Computed values

Within r2SCAN+rVV10, one Ne atom in amorphous SiO2 network (at one cell's bottleneck, in a ring of 6 Si and 6 O atoms, centred 2.3 Å from the nearest atom of the undisturbed glass, closest contact Ne to O 2.51 Å) (remark: not checked against measurements; a learned potential made the glass) is found to have a percolation barrier for permeation through the glass, measured from the free gas of 0.24 eV, an energy barrier for diffusion along the easiest path through the glass (highest point minus lowest-energy site) of 0.40 eV and a zero-point vibrational energy correction to the permeation barrier height of 0.03 eV.